DFT results

Formula; Space group; Case; Method; Remark; Result
Li2CaPbCl6; R3; +3% uniaxial strain along [0001], other dimensions held; r²SCAN; -; theoretical energy band gap 4.66 eV
CsPuCO5; P63/mmc; -; MACE-MPA-0 (machine-learned potential); without LO-TO splitting; maximum zone-center phonon frequency (no LO-TO splitting) 1465 cm⁻¹
Mg3Ag2P2Se; P4/mmm; -; SCAN; -; density of electronic states g(E) within roughly 0.2 eV on either side of the Fermi level 0.373 states/eV per atom
MoCuCo; P21/m; -; HSEsol; -; theoretical energy band gap 0.00 eV
BaCa3Ge4O12; Pm; -; GGA-PBEsol; -; formation energy -2.33 eV per atom
TiCo4Ni; F-43m; -; rev-vdW-DF2; -; formation energy -0.12 eV per atom
matlockite-type CaFCl; -; +1.2% biaxial strain in the (001) plane; r²SCAN; -; theoretical smallest valence-to-conduction band gap at the same k-point 6.318 eV
Sc4FeSeS2; P2/m; -; vdW-DF2; -; density of electronic states g(E) within roughly 0.2 eV on either side of the Fermi level 0.427 states/eV per atom
RbCdCl2Br; P4/mmm; +1% uniaxial strain along [001]; HSE06+BSE; -; index of refraction at 589 nm (excitons included) 2.026
AsS2; C2/m; -; rev-vdW-DF2; -; electron band mass 0.47 m_0
TiMnRu2; P4/mmm; -; GGA-PBEsol; -; M_orb for the most magnetic atomic species 0.038 μ_B
Pb2Ge3Se5; R-3m; -; GGA-PBEsol; -; atomic volume 24.1 Å³ per atom